DFT results

crystal  case  functional  remark  C_Q(¹¹⁵In) [MHz]  quadrupolar asymmetry parameter ηQ
a-InGaZnO₄  In atom (bonded to 5 O; 3.10 Å from the defect) at an O vacancy holding one H (charge -1; as H on metal; the missing O was bonded to 3 In; nearest metals In at 1.9 Å, In at 2.0 Å, In at 2.2 Å, Zn at 3.0 Å and In at 3.1 Å)  DFT (r2SCAN)  such values missed their lab check, which had only other elements; a learned potential made the glass; it may ionize in a larger cell; metals trap two of the electrons, and in HSE06 such forms are almost never as stable as charge +1  269  0.64